With SevenNet-l3i5+D3(BJ) (machine-learned potential), we obtain for orthorhombic Sn2ZnO3 (Cmm2) a G_H of 14.41 GPa, an E_Hill of 37.29 GPa, a ν (Hill average) of 0.294, a polycrystalline longitudinal elastic wave velocity v_l of 2.961 km s⁻¹, a polycrystalline shear wave velocity of 1.598 km s⁻¹ and a Debye temperature from elastic constants of 205.7 K.
With PBE, we obtain for orthorhombic TaWN2 (Imm2) (under biaxial strain of +1% in the (001) plane) a maximum first-shell bond length around tantalum of 2.229 Å and an out-of-plane strain ε_⊥ for the (001) orientation of -0.588 %.
With vdW-DF-C09, we obtain for TiWO5 (Amm2) (+2.4% biaxial strain in the (001) plane, other dimensions held) a calculated band gap of 0.00 eV.
With MACE-MPA-0+D3(BJ) (machine-learned potential), we obtain for rhombohedral CuAlTi2O6 (R3) (uniaxial strain ε = -1% along [1-100]) an average volume per atom of 9.9 Å³ per atom.
With PBEsol, we obtain for NiCo2B (Pnma) (+2.25% biaxial strain in the (001) plane) a D(E) averaged from about 0.4 eV below to about 0.4 eV above E_F of 1.025 states/eV per atom, a spin polarisation near the Fermi level of -53.38 %, a maximum site-projected spin moment of 1.158 μ_B, a strain energy per atom of 9.482 meV atom⁻¹ and a mean in-plane stress σ_∥ (positive = tensile) of 7.385 GPa.
Calculations on orthorhombic HfV2Si6 (C222) with r2SCAN yield a formation energy from the elements of -0.41 eV atom⁻¹.
With rev-vdW-DF2, we obtain for orthorhombic AlBN2 (Amm2) a direction-averaged hole mass m_h (harmonic mean) of 1.224 m_e.
With PBE, we obtain for orthorhombic ordered PbS0.5Se0.5 (Amm2) (remark: doubtful: it includes the strain energy of another functional's geometry) a formation energy from the elements of -0.51 eV atom⁻¹.
Calculations on LiCrTiO4 (Imma) (+0.8% biaxial strain in the (010) plane) with PBEsol yield a maximum site-projected spin moment of 2.587 μ_B, a strain energy per atom of 0.790 meV atom⁻¹ and a mean in-plane stress σ_∥ (positive = tensile) of 1.983 GPa.
With RPBE, we obtain for monoclinic Fe3CoB4 (Pm) (uniaxial strain ε = -1.5% along [010]) a magnetic moment of 0.46 μB per atom.
With LDA, we obtain for tetragonal ZnLiAl (P4mm) (cell parameters taken from ZnGaAl) a D(E) averaged from about 0.2 eV below to about 0.2 eV above E_F of 0.358 states/eV per atom and a mean Fermi speed of 9.199 10⁵ m/s.
With r²SCAN+rVV10, we obtain for orthorhombic Sr2Pb2O3S (Fmm2) a CBM effective mass of 0.35 m_e.
With PBEsol, we obtain for rhombohedral In3ScO6 (R3) (under biaxial strain of -0.75% in the (0001) plane) an out-of-plane strain ε_⊥ for the (0001) orientation of 0.813 %.
With PBE, we obtain for monoclinic Cd2Hg2S2TeSe (Pm) (uniaxial strain ε = +1.6% along [001]) an average volume per atom of 30.0 Å³ per atom.
With PBE+U, we obtain for monoclinic Li3Mn2FeO6 (C2/m) a magnetic moment of 0.00 μB per atom.
With HSE06, we obtain for monoclinic Sc5AlN6 (C2/m) a calculated direct gap E_g,dir of 1.430 eV.